Simulation summary

With ωB97M-V//ωB97X-D3(BJ), we obtain for the gas-phase dissociation WOF4(NHMe2)⁻ → WF4(NHMe2) + O⁻ (remark: not checked against measurements) a dissociation energy at 0 K of 7.41 eV.